| formula | space group | functional | result |
|---|---|---|---|
| tetragonal TiCo5Ga4 | P4/mmm | r2SCAN meta-GGA | electrons per atom (filled shells, Ga 4p) 2.4; band centre from the Fermi level (filled shells, Ga 4p) -4.53 eV |
| orthorhombic U2CoC2H | Immm | r2SCAN meta-GGA | states at the Fermi level per eV per atom of its element (U 6d) 0.26; states at the Fermi level per eV per atom of its element (U 5f) 1.76; states at the Fermi level per eV per atom of its element (Co 3d) 0.38; states at the Fermi level per eV per atom of its element (C 2p) 0.076; states at the Fermi level per eV per atom of its element (H 1s) 0.022 |